First-principles data

SbFeO2F2 (C2/c) by PBE0 → calculated largest gap near E_F 3.157 eV, calculated energy separation between the highest filled and lowest empty states 3.157 eV, highest spin moment of any atom 4.215 μ_B
monoclinic Ir3Ni5Si8 (Cm, No. 8), substitutional platinum on the iridium site (Pt_Ir) (6-fold site), 1 in 6 by r2SCAN+SOC (remark: doubtful: it includes the strain energy of another functional's geometry) → substitution energy E_sub 0.21 eV
cubic Fr2TlAlF6(110) surface (Fm-3m, No. 225), 12.9 Å film by HISS → calculated minimum direct band gap 6.288 eV
Hg2AsCl2 (C2/m) by r²SCAN → calculated largest gap near E_F 1.700 eV, calculated energy separation between the highest filled and lowest empty states 1.700 eV
HgIn4P4S (R3m) by r²SCAN → average electron effective mass 0.07 mₑ
trigonal InGa4AlAs6 (P3, No. 143) by r²SCAN → directionally averaged hole effective mass (harmonic mean) 0.151 mₑ
trigonal MoCo3Si5(11-20) surface (P3m1, No. 156), 7.5 Å film by r2SCAN+rVV10 → E_surf 2.43 J m-2
Rb2K2LiAgAs2 (P-1) by HSE → average electron effective mass 0.25 mₑ